α-quartz SiO2 (P3221), interstitial O next to interstitial O, charge -1, spin 1/2, about C1 symmetry / r²SCAN on HSE06 geometries / summed spin population Σρ(O): 1.00 electrons / summed spin population Σρ(Si): 0.00 electrons
monoclinic ZrO2, zirconium vacancy (VZr), charge state -1, total spin 1/2, approximate point group C1 / DD-PBE0 on HSE06 geometries (remark: the state is in doubt) / summed spin population Σρ(O): 1.00 electrons / summed spin population Σρ(Zr): 0.00 electrons
wurtzite ZnO, zinc vacancy (VZn), net charge 0, S = 1 spin state, roughly Cs-symmetric / DD-PBE0 on HSE06 geometries / summed spin population Σρ(O): 1.96 electrons / summed spin population Σρ(Zn): 0.04 electrons
rutile SnO2 (P42/mnm), vacancy of Sn, charge -2, spin 1, about Ci symmetry / r²SCAN on HSE06 geometries (remark: this charge is never the stable one) / summed spin population Σρ(O): 2.04 electrons / summed spin population Σρ(Sn): -0.03 electrons